Simulation summary

At the RPA@PBEsol level, TaTi3P4 (space group C2) (remark: doubtful: it includes the strain energy of another functional's geometry) shows a TiP–TaP mixing energy (I41md endmembers as reference) of 13.03 meV atom⁻¹.
According to RPA@PBEsol, TaTiP2 (space group Pc) (remark: doubtful: it includes the strain energy of another functional's geometry) has a TiP–TaP mixing energy (I41md endmembers as reference) of 12.54 meV atom⁻¹.